Compound  Case  Functional  Remark  Intensity-weighted mean harmonic frequency [cm-1]
(101) surface of α-cristobalite SiO2 with 4.9 Q³ silanols/nm²  band of the O-H stretch of weakly hydrogen-bonded OH bonded to Si (the higher in wavenumber of 2 such; 2 modes per cell) at the reacting site before the step O-H* + SiH2I2 → O-SiH2I* + HI, 1.6 nm² surface cell  rev-vdW-DF2  such values missed their lab check in r2SCAN+rVV10  3622